PBEsol on HSE06 geometries gives Ag_Zn–Vac_Zn in wurtzite ZnO in P63mc (charge +1, spin 1, about C1 symmetry, nucleus: Zn with 4 O at 1.94 to 2.02 Å, 3.97 Å from the atom with the most spin) (remark: the ground state is unsure; the isotropic part lacks core polarization) a ⁶⁷Zn isotropic hyperfine interaction A_iso of -7.60 MHz and an axial hyperfine parameter b(⁶⁷Zn) (where A∥ = a + 2b) of -1.14 MHz.